When Ta$_\text{i}$ in 4H-SiC (most favourable atomic arrangement for each defect charge) is calculated with r²SCAN (remark: not checked against measurements), the lowest diagonal component of the elastic dipole tensor in its principal axes, for charge state +1 and a Fermi level at the valence band edge (positive if it swells the crystal) is 24.9 eV, the second-largest principal value of the elastic dipole tensor P$_{ij}$ at q = +1 with the Fermi level at the valence band edge (positive sign for expansion) is 25.5 eV and the highest principal component of the elastic dipole tensor, P$_{max}$ (charge state +1, Fermi level at the valence band maximum, positive for expansion of the host) is 30.0 eV.

We ran HSE06 on the N$_\text{O}$–Li$_\text{i}$ pair in monoclinic HfO$_{2}$ [P2$_{1}$/c] (most favourable atomic arrangement for each defect charge) (remark: not checked against measurements) and found that its P$_{min}$ (q = 0), lowest principal value of the elastic dipole tensor P$_{ij}$ (P > 0 for expansion) is -0.3 eV, its intermediate principal elastic dipole component, charge 0 (sign convention: positive = expansive) is 3.4 eV and its largest principal value of the elastic dipole tensor in charge state 0 (positive for lattice expansion) is 10.4 eV.

We ran r²SCAN on Li$_\text{In}$ in bixbyite In$_{2}$O$_{3}$ (most favourable atomic arrangement for each defect charge) (remark: not checked against measurements) and found that its P$_{min}$ (q = 0), lowest principal value of the elastic dipole tensor P$_{ij}$ (P > 0 for expansion) is -9.6 eV, its intermediate principal elastic dipole component, charge 0 (sign convention: positive = expansive) is -2.1 eV and its largest principal value of the elastic dipole tensor in charge state 0 (positive for lattice expansion) is 1.2 eV.

We ran HSE06 on the As$_\text{Si}$–V$_\text{O}$ pair in α-quartz SiO$_{2}$ (most favourable atomic arrangement for each defect charge) (remark: the supercell may bias an open shell's anisotropy; not checked against measurements) and found that its P$_{min}$ (q = 0), lowest principal value of the elastic dipole tensor P$_{ij}$ (P > 0 for expansion) is -1.9 eV, its intermediate principal elastic dipole component, charge 0 (sign convention: positive = expansive) is -1.2 eV and its largest principal value of the elastic dipole tensor in charge state 0 (positive for lattice expansion) is 2.1 eV.

We ran DD-r2SCAN on Cu$_\text{Hf}$ in HfZrO$_{4}$ (hafnium zirconium oxide) [Pc] (ordered alloy, lowest-energy configuration for each charge state) (remark: the supercell may bias an open shell's anisotropy; not checked against measurements) and found that its lowest diagonal component of the elastic dipole tensor in its principal axes, for charge state -2 and a Fermi level at the valence band edge (positive if it swells the crystal) is -2.8 eV, its second-largest principal value of the elastic dipole tensor P$_{ij}$ at q = -2 with the Fermi level at the valence band edge (positive sign for expansion) is 0.5 eV and its highest principal component of the elastic dipole tensor, P$_{max}$ (charge state -2, Fermi level at the valence band maximum, positive for expansion of the host) is 8.2 eV.

We ran HSE06 on Na$_\text{i}$ in sapphire (Al$_{2}$O$_{3}$) (ground-state configuration along the migration path) (remark: not checked against measurements) and found that its lowest diagonal component of the elastic dipole tensor in its principal axes, for charge state +1 and a Fermi level at the valence band edge (positive if it swells the crystal) is 8.5 eV, its second-largest principal value of the elastic dipole tensor P$_{ij}$ at q = +1 with the Fermi level at the valence band edge (positive sign for expansion) is 8.5 eV and its highest principal component of the elastic dipole tensor, P$_{max}$ (charge state +1, Fermi level at the valence band maximum, positive for expansion of the host) is 29.9 eV.

When the Pt$_\text{Ru}$–V$_\text{Ru}$ pair in hcp Ru [P6$_{3}$/mmc] (ground-state configuration along the migration path) is calculated with RPBE (remark: a rival form or path lies close; the same calculation in PBEsol missed its lab check), the lowest eigenvalue of the elastic dipole tensor (positive for lattice expansion) is -4.9 eV, the median of the three elastic dipole tensor eigenvalues (positive when the crystal tends to expand) is -4.6 eV and the P$_{1}$ (elastic dipole principal values ordered P$_{1}$ ≥ P$_{2}$ ≥ P$_{3}$, positive for dilatation of the crystal) is -3.6 eV.

We ran DD-r2SCAN on Au$_\text{Al}$ in wurtzite AlN (most favourable atomic arrangement for each defect charge) (remark: not checked against measurements) and found that its lowest diagonal component of the elastic dipole tensor in its principal axes, for charge state -2 and a Fermi level at the valence band edge (positive if it swells the crystal) is 5.1 eV, its second-largest principal value of the elastic dipole tensor P$_{ij}$ at q = -2 with the Fermi level at the valence band edge (positive sign for expansion) is 22.7 eV and its highest principal component of the elastic dipole tensor, P$_{max}$ (charge state -2, Fermi level at the valence band maximum, positive for expansion of the host) is 22.7 eV.